Simulation summary

amorphous In-Ga-Zn-O (In:Ga:Zn = 2:1:3), O atom (bonded to 1 Ga and 3 Zn at 1.96 to 2.03 Å), melt-quench model no. 3, without defects by r²SCAN (remark: such values missed their lab check; a learned potential made the glass) -> ¹⁷O quadrupolar coupling constant C_Q 1.39 MHz, quadrupole asymmetry parameter η 0.58
a-GaZnO (Ga:Zn = 1:1), O atom (bonded to 2 Ga and 2 Zn at 1.89 to 2.28 Å) (the lower in coupling of 2 such), melt-quench model no. 4, without defects by HSE06 on r2SCAN geometries (remark: such values missed their lab check; a learned potential made the glass; the sign means little, as η is near 1) -> ¹⁷O quadrupolar coupling constant C_Q 3.12 MHz
a-InGaO (In:Ga = 2:1), O atom (bonded to 4 In; 3.61 Å from the defect) at an O vacancy holding one H (charge -1; as H on metal; the missing O was bonded to 1 In and 2 Ga; nearest metals In at 1.5 Å, Ga at 2.1 Å, Ga at 2.1 Å, In at 3.2 Å and Ga at 3.4 Å) by r²SCAN (remark: such values missed their lab check; a learned potential made the glass; the structure isn't a minimum in HSE06; it may ionize in a larger cell; metals trap two of the electrons, and in HSE06 such forms are almost never as stable as charge +1) -> ¹⁷O quadrupolar coupling constant C_Q 1.40 MHz, quadrupole asymmetry parameter η 0.82
amorphous In-Ga-Zn oxide (In:Ga:Zn = 1:1:2), O atom (neighbours Ga at 1.97 Å (which has 4 O), Ga at 1.98 Å (4 O), Zn at 1.99 Å (4 O), In at 2.31 Å (5 O); 1.99 Å from the defect) at an O vacancy (charge +2; the missing O was bonded to 1 Ga and 3 Zn; nearest metals Zn at 1.7 Å, Zn at 2.4 Å, Ga at 2.4 Å, Zn at 3.0 Å and Ga at 3.3 Å) by LAK on r2SCAN geometries (remark: such values missed their lab check; a learned potential made the glass; includes a lasting rearrangement of the glass) -> ¹⁷O quadrupolar coupling constant C_Q -1.99 MHz, quadrupole asymmetry parameter η 0.06
amorphous In-Ga-Zn-O (In:Ga:Zn = 1:3:6), O atom (bonded to 3 Ga; 3.90 Å from the defect) at interstitial H (charge +1; as a hydroxyl; nearest metals Zn at 2.3 Å, Zn at 2.4 Å, Zn at 2.5 Å, Ga at 2.8 Å and Zn at 2.8 Å) by r²SCAN (remark: such values missed their lab check; a learned potential made the glass) -> ¹⁷O quadrupolar coupling constant C_Q 4.41 MHz, quadrupole asymmetry parameter η 0.53
a-GaZnO (Ga:Zn = 1:5), O atom (bonded to 4 Zn at 1.85 to 2.06 Å), melt-quench model no. 3, without defects by HSE06 on r2SCAN geometries (remark: such values missed their lab check; a learned potential made the glass) -> ¹⁷O quadrupolar coupling constant C_Q 1.93 MHz
a-GaZnO (Ga:Zn = 5:1), O atom (bonded to 2 Ga and 2 Zn; 3.90 Å from the defect) at an O vacancy (charge 0; the missing O was bonded to 3 Ga; nearest metals Ga at 1.3 Å, Ga at 1.4 Å, Ga at 3.0 Å, Ga at 3.2 Å and Ga at 3.5 Å) by LAK on r2SCAN geometries (remark: such values missed their lab check; a learned potential made the glass; includes a lasting rearrangement of the glass) -> ¹⁷O quadrupolar coupling constant C_Q 4.28 MHz
low-density amorphous InGaZnO₄ (5.53 g/cm³), O atom (bonded to 1 In, 1 Ga and 2 Zn; 3.98 Å from the defect) at interstitial H (charge +1; as a hydroxyl; nearest metals Ga at 2.3 Å, Zn at 2.4 Å, Zn at 2.5 Å, Zn at 2.5 Å and Ga at 2.9 Å) by LAK on r2SCAN geometries (remark: such values missed their lab check; a learned potential made the glass) -> ¹⁷O quadrupolar coupling constant C_Q 2.27 MHz